First-principles data

Compound, Symmetry, Theory, Calculated VBM–CBM gap [eV]
trigonal ordered Cd₀.₁₂₅Zn₀.₈₇₅O, "P3m1, trigonal", HSE06@PBE, 1.69
cubic ordered Ga₀.₅Al₀.₅Ni, "Fm-3m, cubic", MS2, 0.00
cubic He, "Fm-3m, cubic", TPSS, 19.10
hexagonal BaRuO₃, "P6₃mc, hexagonal", r²SCAN, 0.00